compound & space group & functional & volume per atom [Å3/atom] \\
\hline
Sr2Li2CuAgO4 & C2 & HSE06 & 14.7 \\